DFT results

crystal; symmetry; system; functional; remark; result
Pb2GeTe3; P3m1; -; MACE-MPA-0 (machine-learned potential); doubtful; wavenumber of the lowest-lying optical phonon at the Brillouin zone centre (negative if imaginary) -71.54 cm-1
LaPtSb; F-43m; -; PET-OMat-S (machine-learned potential); -; wavenumber of the lowest-lying optical phonon at the Brillouin zone centre (negative if imaginary) 83.57 cm-1
BaLaFe2O6; R32; -; PET-OMat-S (machine-learned potential); -; wavenumber of the lowest-lying optical phonon at the Brillouin zone centre (negative if imaginary) -130.9 cm-1
cubic Na3SbSe4; -; +1% isotropic strain within the (001) plane; MACE-MPA-0 (machine-learned potential); -; wavenumber of the lowest-lying optical phonon at the Brillouin zone centre (negative if imaginary) 49.16 cm-1
CuBiSCl2; Cmcm; uniaxial [010] strain of -2%; PBE; -; wavenumber of the lowest-lying optical phonon at the Brillouin zone centre (negative if imaginary) -34.60 cm-1
Rb2PtC2; P-3m1; -; CHGNet 0.3.0 (machine-learned potential); -; wavenumber of the lowest-lying optical phonon at the Brillouin zone centre (negative if imaginary) 39.67 cm-1
ScBN2; P3m1; -; PBE; doubtful; wavenumber of the lowest-lying optical phonon at the Brillouin zone centre (negative if imaginary) 29.51 cm-1
Ca3ZnO4; Imm2; -; rigid-ion Morse (force field); doubtful: it relaxed to a cell whose proportions differ from the given one's by over 8%; wavenumber of the lowest-lying optical phonon at the Brillouin zone centre (negative if imaginary) -98.96 cm-1
Al5P4As; Imm2; -; PET-OMat-S+D3(BJ) (machine-learned potential); -; wavenumber of the lowest-lying optical phonon at the Brillouin zone centre (negative if imaginary) 85.57 cm-1
TiSTe; -; sheet; r2SCAN; -; wavenumber of the lowest-lying optical phonon at the Brillouin zone centre (negative if imaginary) 115.6 cm-1
1H-CaAlSi; P-6m2; +1.5% isotropic strain within the (0001) plane; r2SCAN; -; wavenumber of the lowest-lying optical phonon at the Brillouin zone centre (negative if imaginary) 124.0 cm-1
GeBi2Te4; -; 2D form, ε_biax = +3% in plane; PBEsol; -; wavenumber of the lowest-lying optical phonon at the Brillouin zone centre (negative if imaginary) 28.02 cm-1
Cs2Pt3S2Se2; Fmm2; -; PET-OMAD-S+D3(BJ) (machine-learned potential); -; wavenumber of the lowest-lying optical phonon at the Brillouin zone centre (negative if imaginary) 60.86 cm-1
LiAlZr2O6; P4/mmm; -; rigid-ion Morse (force field); -; wavenumber of the lowest-lying optical phonon at the Brillouin zone centre (negative if imaginary) -280.2 cm-1
InGaO3; R3c; -; PBEsol; -; wavenumber of the lowest-lying optical phonon at the Brillouin zone centre (negative if imaginary) 133.2 cm-1
PbBi2ZrO6; Pmm2; -; SevenNet-0 (machine-learned potential); -; wavenumber of the lowest-lying optical phonon at the Brillouin zone centre (negative if imaginary) -213.9 cm-1
InGaP2; P3m1; -2.4% biaxial strain in the (0001) plane; PBEsol; -; wavenumber of the lowest-lying optical phonon at the Brillouin zone centre (negative if imaginary) 60.46 cm-1
Mg2CdZnO4; P4mm; uniaxial [110] strain of +1.6%; PBEsol; -; wavenumber of the lowest-lying optical phonon at the Brillouin zone centre (negative if imaginary) 83.45 cm-1
zinc-blende AlP; F-43m; uniaxial ε_[110] = +3.6%, ε⊥ = 0; r2SCAN; -; wavenumber of the lowest-lying optical phonon at the Brillouin zone centre (negative if imaginary) 412.2 cm-1
Pb2ZnH6; I4/mmm; -; PET-OMAD-S (machine-learned potential); -; wavenumber of the lowest-lying optical phonon at the Brillouin zone centre (negative if imaginary) -262.7 cm-1
fluorite-type PtSn2; -; -; PET-MAD-S 1.6 (machine-learned potential); -; wavenumber of the lowest-lying optical phonon at the Brillouin zone centre (negative if imaginary) 129.0 cm-1
HfSnO4; Cmmm; uniaxial [001] strain of -2.4%; PBEsol; -; wavenumber of the lowest-lying optical phonon at the Brillouin zone centre (negative if imaginary) 120.2 cm-1
Cs2Sn2Cl3Br3; Pmm2; -; PET-MAD-S 1.6+D3(BJ) (machine-learned potential); -; wavenumber of the lowest-lying optical phonon at the Brillouin zone centre (negative if imaginary) -85.48 cm-1
Lu2Sn2O7; C2/m; -; SevenNet-l3i5 (machine-learned potential); -; wavenumber of the lowest-lying optical phonon at the Brillouin zone centre (negative if imaginary) -58.20 cm-1
CdZnSSe; R3m; +1% biaxial strain in the (0001) plane, other dimensions held; PET-OMat-S (machine-learned potential); -; wavenumber of the lowest-lying optical phonon at the Brillouin zone centre (negative if imaginary) 49.06 cm-1
MgZnO2; Pmn21; -; WC; -; wavenumber of the lowest-lying optical phonon at the Brillouin zone centre (negative if imaginary) 94.29 cm-1
Ba2TiNbO6; P4/mmm; at a pressure of 10 GPa; MACE-MPA-0 (machine-learned potential); -; wavenumber of the lowest-lying optical phonon at the Brillouin zone centre (negative if imaginary) 102.6 cm-1
In8As5Sb3; Pm; -; PET-MAD-S 1.6 (machine-learned potential); -; wavenumber of the lowest-lying optical phonon at the Brillouin zone centre (negative if imaginary) 35.49 cm-1
TiPtSi; F-43m; -; PBE; -; "wavenumber of the lowest-lying optical phonon at the Brillouin zone centre (negative if imaginary) 247.7 cm-1; direction-averaged optical dielectric constant 18.20; long-wavelength index of refraction (isotropic average) 4.266; ne − no 0.000"
CuAu-ordered InGaSb2; -; uniaxial ε_[100] = +1.6%, ε⊥ = 0; PBEsol; -; wavenumber of the lowest-lying optical phonon at the Brillouin zone centre (negative if imaginary) 43.42 cm-1
Si2N2O; Cmc21; +1% uniaxial strain along [100]; LDA; -; wavenumber of the lowest-lying optical phonon at the Brillouin zone centre (negative if imaginary) 178.6 cm-1
BaLaBiI8; C2; -; MACE-MPA-0 (machine-learned potential); -; wavenumber of the lowest-lying optical phonon at the Brillouin zone centre (negative if imaginary) -40.82 cm-1